DFT results

Compound; Symmetry; System; Functional; Remark; Result
NEt3 adsorbed on amorphous SiO2 with 4.1 Si-CH3 per nm²; -; not dissociated, surface concentration 0.69E14 cm-2; RPBE-D3//r2SCAN+rVV10; "not checked against measurements; one small patch, and a learned potential made the glass"; adsorption energy E_ads (negative = exothermic) -0.60 eV
wurtzite AlN alloyed with Er at 25% of the cation sites; -; cell relaxed to zero stress, single Al₃₆Er₁₂N₄₈ SQS, lowest-energy polarization inversion path found with no imposed uniformity, 48 f.u.; PBEsol; not checked against measurements; ΔEsw (switching barrier) 66.5 meV per formula unit
cobalt impurity at the CSL Σ9 (114)[11̄0] symmetric tilt boundary in fcc copper; -; Cu-site substitution, d = 3.2 Å from the GB plane, GB area per solute 1.08 nm²; r2SCAN; this method missed its lab check; segregation energy from substitutional solution in bulk copper (negative when the solute is bound) 0.02 eV
TiBr₄ on clean Si(100)-p(2×2) with buckled dimers; -; not dissociated, surface concentration 0.85E14 cm-2; r2SCAN+rVV10; "partly dissociated, with a bond stretched by over 18%; the gap nearly closes, so it's sensitive to the cell and method; at best metastable, as a reacted form is lower in r2SCAN+rVV10"; "surface distortion energy 0.72 eV; E(adsorbate in adsorbed geometry) − E(relaxed free adsorbate) 3.33 eV; interaction energy of adsorbate and substrate frozen in their adsorbed geometries -6.33 eV; nonlocal dispersion component of E_ads -0.48 eV; change in zero-point vibrational energy on adsorption 0.00 eV; highest harmonic wavenumber of the adsorbate 357 cm-1"
elemental ruthenium; No. 194; In_Ru at the (101̄2) CTB; r2SCAN; "not checked against measurements; the reference site may not be converged"; "ΔE_seg (smaller-volume site in the fault plane, negative = segregation favored) 0.084 eV; ΔE_seg (most favorable site near the fault, negative = segregation favored) -0.596 eV"
isolated system of two neutral chlorine atoms; -; lowest state found, referenced to the free atoms; scalar-relativistic r2SCAN; not checked against measurements; "interatomic potential at 0.45 Å 939.4 eV; interatomic potential at 0.5 Å 704.0 eV; interatomic potential at 0.6 Å 427.0 eV; interatomic potential at 0.7 Å 279.0 eV; interatomic potential at 0.8 Å 187.9 eV; interatomic potential at 0.9 Å 123.2 eV"
clean Mo(110) surface versus an a-SiO₂ surface with 4.1 OH groups per nm²; -; "initial uptake of MoO2Br2 after the inhibitor aniline (100 Pa; a full layer wherever it stays), precursor partial pressure 10 Pa"; transition-state theory on rev-vdW-DF2//r2SCAN+rVV10 (no better than guessing on published processes); "this method missed its lab check on sticking probabilities; first steps on ideal surfaces, not a film's selectivity; one patch of a glass that a learned potential made; the limits are for a further step that takes 1 s or no time; the slab has a lower form; this approach missed its lab check on selectivity"; "lower limit of log10 of the uptake-rate ratio Mo(110)/SiO₂ at 250 °C -8.5; lower limit of log10 of the uptake-rate ratio Mo(110)/SiO₂ at 400 °C -6.6; lower limit of log10 of the uptake-rate ratio Mo(110)/SiO₂ at 550 °C -5.4; log10(uptake rate on Mo(110) / uptake rate on SiO₂) at 250 °C, upper limit -5.3; log10(uptake rate on Mo(110) / uptake rate on SiO₂) at 400 °C, upper limit -4.2; log10(uptake rate on Mo(110) / uptake rate on SiO₂) at 550 °C, upper limit -3.4"
amorphous InGaZnO₄ with a low mass density of 4.75 g cm⁻³; -; "O atom (bonded to 3 In; 2.62 Å from the defect) at an O vacancy (charge +2; the missing O was bonded to 2 In and 1 Ga; nearest metals Ga at 2.0 Å, In at 2.4 Å, Zn at 2.8 Å, Ga at 2.8 Å and In at 2.8 Å)"; HSE06 on r2SCAN geometries; "such values missed their lab check; a learned potential made the glass; includes a lasting rearrangement of the glass"; C_Q (e²qQ/h) of ¹⁷O 6.31 MHz
monoclinic HfO2; P21/c; Te on O's site, on the O site with 3 Hf neighbours at a mean 2.08 Å, net spin 1 μB at charge +3 and 0 μB at charge +2, in a metastable form at charge +3; r2SCAN; "it has rearranged away from the named sites; one charge is never the lowest (negative U); such values missed their lab check"; PL FWHM (0 K, electron capture, initial charge +3) 0.50 eV
gas-phase reaction MoCl5(OMe) → MoCl5 + OMe; -; -; a collision-limit estimate on CCSD(T)//PBE0-D3(BJ); not checked against measurements; "upper bound on log10(k∞/s⁻¹) at 200 °C -2.6; upper bound on log10(k∞/s⁻¹) at 300 °C 1.2; upper bound on log10(k∞/s⁻¹) at 400 °C 3.8"
amorphous TiO₂ surface with an OH density of 4.1 nm⁻²; -; (1-ethyl-1,4-cyclohexadiene)(ethylbenzene)ruthenium adsorbed, lateral cell area 1.46 nm², under 10 Pa of gas; transition-state theory on rev-vdW-DF2//r2SCAN+rVV10; "not checked against measurements; crowded by its periodic images; one patch of a glass that a learned potential made"; log10(equilibrium coverage) of the molecularly adsorbed species at 250 °C, as a fraction of sites and with reactions neglected -3.6
amorphous phase of In-Ga-Zn-O with 5:1:6 cation stoichiometry; -; "hydroxyl's O at interstitial H (charge -1; with two electrons trapped on metals)"; HSE06 ΔSCF on r2SCAN geometries; "a learned potential made the glass; without the cell's charged background, about 0.2 eV higher per unit of positive charge; most sites may ionize in a larger cell; some sites aren't minima in HSE06; most sites include a lasting rearrangement of the glass; most sites are probably less stable than at charge +1"; "ΔEB(O 1s) relative to the O average in the defect-free film (mean of 16 sites) 1.10 eV; O 1s core-level binding energy shift relative to the O average in the defect-free film (minimum over 16 sites) 0.28 eV; O 1s core-level shift (CLS) from the mean O 1s BE of the defect-free film, maximum across 16 sites 2.45 eV; average O 1s binding energy of the 4 sites bonded to 2 In and 1 Zn minus the average for O in the defect-free film 1.28 eV; average O 1s binding energy of the 5 sites bonded to 1 In and 1 Zn minus the average for O in the defect-free film 0.53 eV; average O 1s binding energy of the 4 sites bonded to 1 In and 2 Zn minus the average for O in the defect-free film 1.73 eV"
polar orthorhombic ZrO₂ (space group 29) with cation-site Sr at 3.12% and compensating O vacancies on 1.56% of the O sublattice; -; coherently strained (111) film, -3% biaxial, disorder represented by one Zr₃₁SrO₆₃ quasirandom cell, single ferroelectric domain, 1-axis long, 3-axis parallel to the fluorite-referenced polarization; r2SCAN+rVV10; -; "clamped-ion piezoelectric constant e33 0.60 C/m2; e33^int -3.60 C/m2; clamped-ion component C33 of the elastic tensor 440 GPa"
ScAl7N8; Cm; As on Al's site, an ordered alloy, on the 2a site with 4 N neighbours at a mean 1.91 Å; r2SCAN with HSE06 band edges; the host's gap may be too narrow; "trap level Et − Ev (+2/0) 2.97 eV; trap depth Ec − Et (+2/0) 2.37 eV; trap level Et − Ev (0/−2) 4.26 eV; trap depth Ec − Et (0/−2) 1.08 eV"
elementary step cyclo[C(CHCH₃)CHCH(O)CHCHCH]* → cyclo[C(CHCH₂)CHCH(O)CHCHCH]* + H* on the Mo(111) surface; -; -; r2SCAN+rVV10//rev-vdW-DF2; not checked against measurements; energy change of the surface reaction, each species adsorbed on its own -0.46 eV
amorphous phase of In-Ga-Zn-O with 1:4:1 cation stoichiometry; -; "O atom (bonded to 1 In and 2 Ga; 2.95 Å from the defect) at an O vacancy holding one H (charge -1; as H on metal; the missing O was bonded to 1 In and 2 Ga; nearest metals Ga at 1.5 Å, In at 1.6 Å, Ga at 2.3 Å, Ga at 3.3 Å and Zn at 3.6 Å)"; r2SCAN; "such values missed their lab check; a learned potential made the glass; metals trap two of the electrons, and in HSE06 such forms are almost never as stable as charge +1"; "C_Q (e²qQ/h) of ¹⁷O 6.15 MHz; EFG asymmetry parameter η 0.44"